DFT results

La3Pd5Ge [Imma, #74] / DFT (r2SCAN) / unscreened plasma energy of free electrons 2.34 eV / least unscreened plasma energy over polarisations 2.02 eV / lowest plasmon 10.70 eV / sunlight absorbed by an opaque piece 46 % / daylight through a 10 nm film 28 % / width of hyperbolic range 0.00 eV
La4RuSn [C2/c, #15] / DFT (r2SCAN) / net spin moment (with spin-orbit coupling) 0.59 μB per formula unit
LaPtSi [P-6m2] / DFT (r2SCAN) / nearest neighbours (Pt–Si) 2.43 Å / nearest neighbours (La–Pt) 3.28 Å
Sc2GaSi2 [P4/mbm, #127] / DFT (r2SCAN) / absorption of a small sphere in water (400 to 700 nm) 10 μm²/μm³ / absorption of a small sphere in water (700 to 1350 nm) 4.9 μm²/μm³